Simulation summary

compound & symmetry & case & theory & remark & maximum S²σ/τ at 600 K for abs(S) ≥ 100 μV/K [×10¹⁰ W/(m K² s)] & maximum S²σ/τ at 900 K for abs(S) ≥ 100 μV/K [×10¹⁰ W/(m K² s)] \\
\hline
Ag$_3$SbS$_4$ & No. 121 & negative charge carriers (e⁻) & r2SCAN + spin-orbit coupling & The undoped crystal's own electrons and holes change the coefficient by 10 μV/K or more up to 10¹⁸ per cm³ at 600 K and up to 10¹⁹ at 900 K, and the second set's often at heavier doping and lower temperature too. Those values hang on the gap, and on giving electrons and holes the same relaxation time. r2SCAN usually makes a gap too narrow. HSE06 gives these bands a gap of 1.16 eV & 3.5 & 9.8 \\